We ran LDA on a (10-10) film of AuAgSn2 (about 7 Å thick, with Pb for the outermost Sn) and found that its density of states within about 0.2 eV of the Fermi level is 0.598 states/eV per atom.

When the (100) face of MoPtNi in Imm2, orthorhombic (4.0 Å film) is calculated with PBEsol, the density of states within about 0.2 eV of the Fermi level is 1.236 states/eV per atom.

When the (100) surface of FeNiB2 in Pmn21 (6.1 Å film) is calculated with RPBE (remark: doubtful), the density of states within about 0.2 eV of the Fermi level is 0.487 states/eV per atom.

When the (100) face of HfPtSi₂ in Pmn2₁, orthorhombic (6.2 Å film) is calculated with PBE, the density of states within about 0.2 eV of the Fermi level is 0.445 states/eV per atom.

We ran PBEsol on NaCl-type SnAs (remark: doubtful) and found that its density of states within about 0.2 eV of the Fermi level is 0.333 states/eV per atom.

We ran r2SCAN on the (110) face of TaNbRu₂ in P4/mmm, tetragonal (6.4 Å film) and found that its density of states within about 0.2 eV of the Fermi level is 0.729 states/eV per atom.

We ran PBE on the (100) face of NiCu₅ in C2/m, monoclinic (6.1 Å film) and found that its density of states within about 0.2 eV of the Fermi level is 0.483 states/eV per atom.

When MnP-type PtGe in Pnma, orthorhombic is calculated with PBE, the density of states within about 0.2 eV of the Fermi level is 0.247 states/eV per atom.

When the (010) face of monoclinic CuF₂ (4.6 Å film) is calculated with r²SCAN+D3(BJ), the density of states within about 0.2 eV of the Fermi level is 0.843 states/eV per atom.

When Nb₂Mo₃ in C2/m, monoclinic is calculated with PBEsol, the density of states within about 0.2 eV of the Fermi level is 0.548 states/eV per atom.

We ran LDA on the (10-10) face of FeBC in P6₃mc, hexagonal (4.7 Å film) and found that its density of states within about 0.2 eV of the Fermi level is 0.589 states/eV per atom, its spin polarisation near the Fermi level is -36.75 % and its largest spin moment on one atom is 2.333 μB.

We ran r2SCAN on ZrSi₂ in Fddd, orthorhombic and found that its density of states within about 0.2 eV of the Fermi level is 0.316 states/eV per atom.

We ran revPBE on the (010) face of IrPtGeSi in P2₁/m, monoclinic (7.2 Å film) and found that its density of states within about 0.2 eV of the Fermi level is 0.455 states/eV per atom.

We ran r2SCAN on the (110) face of KFe₂S₃ in Cmcm, orthorhombic (6.7 Å film) (remark: doubtful) and found that its density of states within about 0.2 eV of the Fermi level is 0.510 states/eV per atom.

When the (110) surface of NiCuAl in Imm2 (10.5 Å film) is calculated with PBEsol, the density of states within about 0.2 eV of the Fermi level is 0.493 states/eV per atom.

When Hf₃ZrCN in Amm2, orthorhombic is calculated with PBE, the density of states within about 0.2 eV of the Fermi level is 0.504 states/eV per atom.

We ran r2SCAN on the (110) surface of LiRuGa2 in Fm-3m (10.7 Å film) and found that its density of states within about 0.2 eV of the Fermi level is 0.441 states/eV per atom.

We ran PBE on CaNi₂As₂ in I4/mmm, tetragonal and found that its density of states within about 0.2 eV of the Fermi level is 0.517 states/eV per atom.

When 2H-TaS2 in P63/mmc is calculated with MS2, the density of states within about 0.2 eV of the Fermi level is 0.738 states/eV per atom.

When the (11-20) face of AuCuSn₂ in P-6m2, hexagonal (10.8 Å film) is calculated with r2SCAN, the density of states within about 0.2 eV of the Fermi level is 0.371 states/eV per atom.

We ran RPBE+D3 on the (110) face of CuAl in P4/mmm, tetragonal (10.3 Å film) and found that its density of states within about 0.2 eV of the Fermi level is 0.374 states/eV per atom.

When the (100) face of ZnAuGe₂ in Pmn2₁, orthorhombic (8.0 Å film) is calculated with revPBE, the density of states within about 0.2 eV of the Fermi level is 0.336 states/eV per atom.

We ran revPBE on the (0001) face of Ag in R-3m, rhombohedral (21.0 Å film) and found that its density of states within about 0.2 eV of the Fermi level is 0.295 states/eV per atom.

When an ultrathin sheet of CdI2-type TiTe₂ (1 layer) is calculated with optB86b-vdW, the density of states within about 0.2 eV of the Fermi level is 0.483 states/eV per atom.